{"compound": "CrB-type NbB", "space_group": "Cmcm", "system": "Cl substituting for B, 1 in 14", "method": "r²SCAN+rVV10", "substitutional energy [eV]": 5.18}